With r2SCAN+rVV10, we obtain for Fr2K3H5 [C2/m] an electron density of states mass of 0.61 m_e, an effective density of conduction states at 300 K of 1.2e+19 per cm³, a distance to the next conduction band of 0.80 eV, a hole mass of 1.6 m_e, a hole density of states mass of 1.9 m_e and an effective density of valence states at 300 K of 6.4e+19 per cm³. With r2SCAN, we obtain for monoclinic Cs3Pb2(CO3)3I [C2/m, No. 12] an electron density of states mass of 2.6 m_e, an effective density of conduction states at 300 K of 1.1e+20 per cm³, a distance to the next conduction band of 0.25 eV, a hole mass of 2.6 m_e, a hole density of states mass of 3.4 m_e and an effective density of valence states at 300 K of 1.5e+20 per cm³. With r2SCAN, we obtain for Ba3(VO)2(PO4)4 [P-1] an electron density of states mass of 9.6 m_e, an effective density of conduction states at 300 K of 7.5e+20 per cm³, a distance to the next conduction band of 0.01 eV, a hole mass of 5.5 m_e, a hole density of states mass of 4.8 m_e and an effective density of valence states at 300 K of 2.6e+20 per cm³. With r2SCAN, we obtain for tetragonal CsAgH2 [I-42d, No. 122] an electron density of states mass of 0.25 m_e, an effective density of conduction states at 300 K of 3.1e+18 per cm³, a distance to the next conduction band of 1.07 eV, a hole mass of 1.9 m_e, a hole density of states mass of 4.6 m_e and an effective density of valence states at 300 K of 2.5e+20 per cm³.